rock salt potassium bromide (Fm3̄m), geometry optimized at the r²SCAN+rVV10 level
functional: r2SCAN+rVV10 with independent particles and HSE06's gap, at 589 nm
n: 1.63
birefringence δ: 0.000
experiment: refractive index = 1.56 (at 632 nm)

rock salt nickelous oxide
functional: LDA
remark: of the electrons alone, at long wavelengths
n: 6.16
birefringence δ: 0.000
experiment: refractive index = 2.27 (bunsenite, rock-salt, at 671 nm), size of the birefringence = 0.003 (at 590 nm, thin layer, single antiferromagnetic domain below Néel temperature, optic axis [111], approximate)

chalcopyrite CuGaS2 (I-42d)
functional: HSEsol
remark: of the electrons alone, at long wavelengths
n: 2.55
birefringence δ: 0.00313
experiment: refractive index = 2.67 (chalcopyrite), size of the birefringence = 0.0057 (ne < no)

Li2SO4·H2O (P21)
functional: HSE06
remark: of the electrons alone, at long wavelengths
n: 1.46
birefringence δ: 0.0274
experiment: refractive index = 1.4771 (single crystal, at 365 nm, least principal value, 298 K), size of the birefringence = 0.025 (single crystal, at 532 nm)

MgGa₂S₄ (magnesium gallium sulfide) (C2/c)
functional: BLYP
remark: of the electrons alone, at long wavelengths
n: 2.36
birefringence δ: 0.126

Na3AlF6 (P21/c), on the r2SCAN+rVV10 structure
functional: r2SCAN
remark: of the electrons alone, at long wavelengths
n: 1.36
birefringence δ: 0.00146
experiment: refractive index = 1.35 (at 5000 nm), size of the birefringence = 0.001 (cryolite, single crystal, at 589 nm)

Ag₂Mo₂O₇ (disilver dimolybdate) (P1̄)
functional: r2SCAN
remark: of the electrons alone, at long wavelengths
n: 2.34
birefringence δ: 0.243

diamond (carbon)
functional: PBEsol
remark: of the electrons alone, at long wavelengths
n: 2.42
birefringence δ: 0.000
experiment: refractive index = 2.418 (diamond, at 589 nm, mean value); C (graphite, P63/mmc): size of the birefringence = 0.5 (single crystal)

alpha-Bi₂O₅Se (Aem2), geometry optimized at the r²SCAN-D4 level
functional: r2SCAN
remark: of the electrons alone, at long wavelengths
n: 2.18
birefringence δ: 0.124

green phase BaCuO₅Sm₂
functional: RPBE
remark: of the electrons alone, at long wavelengths
n: 2.51
birefringence δ: 0.456

NaCl-type caesium fluoride, based on the r2SCAN crystal structure
functional: r2SCAN with independent particles and HSE06's gap, at 589 nm
n: 1.53
birefringence δ: 0.000
experiment: refractive index = 1.477 (cubic, single crystal, at 589 nm, 298 K)

2H-SnS2 (P-3m1), on the r2SCAN+rVV10 structure
functional: HSE06
remark: on the structure from r²SCAN+rVV10, of the electrons alone, at long wavelengths
n: 2.54
birefringence δ: 0.491
experiment: refractive index = 2.85 (at 589 nm, middle principal value), size of the birefringence = 0.69 (CdI2 type, single crystal, at 690 nm)